* gaseous NbF5(NMe3)⁺, doublet, in loosely held pieces, cation of: pentafluoro(trimethylamine)niobium: ωB97X-D3(BJ) shortest Nb–F distance 1.824 Å, R_Nb–N 4.689 Å